Simulation summary

Y2Ni4GeP3 (P-4m2) by r²SCAN (remark: metallic, and in good metals electrons carry most of the heat) → ratio of bulk modulus to shear modulus 2.52, speed of sound (longitudinal) 5.88 km/s, transverse wave speed c_T 2.99 km/s, average speed of sound 3.35 km/s, Debye temperature 410 K, κ_min 1.1 W/(m K)
KOsO4 (I41/a) by r²SCAN → m* of holes parallel to the (001) plane 14 m₀